Calculated properties

CuMo2SbO8 in C2/c
functional: r2SCAN
hydrostatic pressure coefficient of the energy gap: 23.5 meV/GPa
calculated bandgap volume deformation potential α_V: -1.71 eV
calculated volume deformation potential of the minimum direct band gap: -1.54 eV
bulk modulus B: 72.8 GPa

C12H19NNiSi in #2
functional: r2SCAN+rVV10
hydrostatic pressure coefficient of the energy gap: 55.6 meV/GPa
calculated bandgap volume deformation potential α_V: -0.60 eV
calculated volume deformation potential of the minimum direct band gap: -0.46 eV
bulk modulus B: 10.8 GPa

BaLa4Cr4TiO15 in Cmmm
functional: r2SCAN+U
hydrostatic pressure coefficient of the energy gap: -6.2 meV/GPa
calculated bandgap volume deformation potential α_V: 1.22 eV
logarithmic volume derivative of the magnetic moment: 0.23
bulk modulus B: 195 GPa

V2CaO4 in #1
functional: r2SCAN+U
hydrostatic pressure coefficient of the energy gap: -9.4 meV/GPa
calculated bandgap volume deformation potential α_V: 1.39 eV
calculated volume deformation potential of the minimum direct band gap: 1.55 eV
logarithmic volume derivative of the magnetic moment: 0.17
bulk modulus B: 148 GPa

downeyite (selenium dioxide)
functional: r2SCAN+rVV10
hydrostatic pressure coefficient of the energy gap: 20.7 meV/GPa
calculated bandgap volume deformation potential α_V: -0.59 eV
calculated volume deformation potential of the minimum direct band gap: 1.50 eV
bulk modulus B: 28.4 GPa

Li6PS5I in Cc
functional: r2SCAN
hydrostatic pressure coefficient of the energy gap: -34.7 meV/GPa
calculated bandgap volume deformation potential α_V: 1.00 eV
calculated volume deformation potential of the minimum direct band gap: 1.00 eV
bulk modulus B: 28.8 GPa

Pb3Zr2TiO9 in Cm
functional: r2SCAN
hydrostatic pressure coefficient of the energy gap: 5.4 meV/GPa
calculated bandgap volume deformation potential α_V: -0.64 eV
calculated volume deformation potential of the minimum direct band gap: 1.87 eV
bulk modulus B: 119 GPa

sodium carbide in #142
functional: r2SCAN
hydrostatic pressure coefficient of the energy gap: -23.3 meV/GPa
calculated bandgap volume deformation potential α_V: 0.74 eV
calculated volume deformation potential of the minimum direct band gap: 0.57 eV
bulk modulus B: 31.8 GPa

Cs2ZrW3O12 in C2
functional: r2SCAN
hydrostatic pressure coefficient of the energy gap: -12.2 meV/GPa
calculated bandgap volume deformation potential α_V: 1.12 eV
calculated volume deformation potential of the minimum direct band gap: 1.31 eV
bulk modulus B: 91.4 GPa

potassium phosphate tribasic in #62
functional: r2SCAN
hydrostatic pressure coefficient of the energy gap: 116 meV/GPa
calculated bandgap volume deformation potential α_V: -4.95 eV
calculated volume deformation potential of the minimum direct band gap: -4.95 eV
bulk modulus B: 42.7 GPa

Sn3SrSe4 in #6
functional: r2SCAN+rVV10
hydrostatic pressure coefficient of the energy gap: -56.8 meV/GPa
calculated bandgap volume deformation potential α_V: 1.78 eV
calculated volume deformation potential of the minimum direct band gap: 1.50 eV
bulk modulus B: 31.3 GPa

Ni2TiMgSb2 in #122
functional: r2SCAN
hydrostatic pressure coefficient of the energy gap: 1.3 meV/GPa
calculated bandgap volume deformation potential α_V: -0.15 eV
calculated volume deformation potential of the minimum direct band gap: -0.15 eV
bulk modulus B: 116 GPa

C8H5CuN2O2 in P21/c
functional: r2SCAN+rVV10
hydrostatic pressure coefficient of the energy gap: -94.7 meV/GPa
calculated bandgap volume deformation potential α_V: 1.80 eV
calculated volume deformation potential of the minimum direct band gap: 1.73 eV
bulk modulus B: 19.0 GPa

Au2GeS3 in #36
functional: r2SCAN+rVV10
hydrostatic pressure coefficient of the energy gap: -188 meV/GPa
calculated bandgap volume deformation potential α_V: 3.87 eV
calculated volume deformation potential of the minimum direct band gap: 1.44 eV
bulk modulus B: 20.5 GPa

lanthanum chromium borate in #155
functional: r2SCAN+U
hydrostatic pressure coefficient of the energy gap: 23.9 meV/GPa
calculated bandgap volume deformation potential α_V: -4.18 eV
calculated volume deformation potential of the minimum direct band gap: -4.18 eV
logarithmic volume derivative of the magnetic moment: 0.16
bulk modulus B: 175 GPa

C15H14N2O in #2
functional: r2SCAN+rVV10
hydrostatic pressure coefficient of the energy gap: -119 meV/GPa
calculated bandgap volume deformation potential α_V: 1.53 eV
calculated volume deformation potential of the minimum direct band gap: 1.53 eV
bulk modulus B: 12.8 GPa